First-principles data

* W(s) formation from WF₆(g) and 3 HCOOH(g) with 3 CO₂(g) and 6 HF(g) as by-products: CCSD(T) with measured sublimation enthalpies change in enthalpy on reaction, ΔH, at 298 K 1.35 eV
* reaction Ru(cymene)(chd)(g) + 5 CH3CH2OH(g) → Ru(s) + 5 CH3CHO(g) + 8 C2H4(g), chd: 1,3-cyclohexadiene, cymene: p-cymene: ωB97M(2) with measured sublimation enthalpies (remark: the same calculation in ωB97M-V missed its lab check) change in enthalpy on reaction, ΔH, at 298 K 7.34 eV
* reaction Ni(CH2CHCH2)Cp(g) → Ni(s) + CpH(g) + 1/3 CH3CHCH2(g) + C2H2(g): ωB97M(2) with measured sublimation enthalpies (remark: the same calculation in ωB97M-V missed its lab check) change in enthalpy on reaction, ΔH, at 298 K 2.75 eV